Within HSE06, RbAuF$_6$ (space group R-3m, No. 166) is found to have a calculated smallest direct gap of 4.683 eV, a hole mass (harmonic mean over directions) of 4.553 m_e, a shear modulus (Hill average) of 5.58 GPa, a Young's modulus (Hill average) of 14.63 GPa, an elastic constant C11 of 21.82 GPa and an elastic constant C12 of 10.18 GPa.
HgZn$_5$S$_3$Se$_3$ (space group P3m1, No. 156) was studied in GW (G₀W₀@r2SCAN), where its calculated smallest direct gap equals 1.888 eV.
CdZn$_2$STe$_2$ (space group I-4m2, No. 119) (ε = +3% along [001], all other strain components zero) was studied in optB88-vdW, where its calculated smallest direct gap equals 0.516 eV.
SrMg$_2$Ti$_2$O$_7$ (space group Imm2, No. 44) was studied in PBEsol, where its calculated smallest direct gap equals 2.959 eV.